Calculated properties

| formula | symmetry | case | theory | electron work function [eV] |
|---|---|---|---|---|
| orthorhombic SnMgLa | Pnma | (102) surface plane | DFT-r2SCAN | 3.01 |
| hexagonal PdSe | P6₃/mmc | (10-10) surface plane | DFT-r2SCAN | 5.42 |
| Ti4V2Ga2Ge4C3 | Cmc21 | (010) surface | DFT-r2SCAN | 4.13 |
| cubic Zn₁₂Mg₁₇ | I-43m | (310) surface plane | DFT-r2SCAN | 3.82 |